Computed values

| Formula | Space group | Theory | Remark | ΔH_mix relative to As2Te3 (C2/m) and P2Te3 (C2/m) [meV/atom] |
|---|---|---|---|---|
| AsPTe3 | Cm, no. 8 | mBEEF | doubtful: it includes the strain energy of another functional's geometry | 8.014 |